Calculated properties

[r²SCAN] FeNiB2 in I-4m2 (remark: doubtful: it includes the strain energy of another functional's geometry): formation energy per atom = -0.24 eV atom⁻¹
[HSE06@PBE] CsTlAs2F12 in P-1, -3.6% biaxial strain in the (001) plane: calculated E_gap = 6.00 eV